DFT results

gaseous GeH2I⁺, singlet, cation of: iodogermyl radical
functional: ωB97X-D3(BJ)
harmonic vibrational frequency of mode 1 of 6 (ascending order): 328 cm-1
harmonic vibrational frequency of mode 2 of 6 (ascending order): 518 cm-1
harmonic vibrational frequency of mode 3 of 6 (ascending order): 623 cm-1
harmonic vibrational frequency of mode 4 of 6 (ascending order): 847 cm-1
harmonic vibrational frequency of mode 5 of 6 (ascending order): 2246 cm-1
harmonic vibrational frequency of mode 6 of 6 (ascending order): 2284 cm-1